gaseous ReMe⁻ (sextet, anion of: methylrhenium) was studied in PBE0-D3(BJ)//ωB97X-D3(BJ) (remark: the quartet is spin-contaminated, so the true gap may differ much), where its electronic spin-state splitting E$_{quartet}$ − E$_{sextet}$ equals 0.44 eV.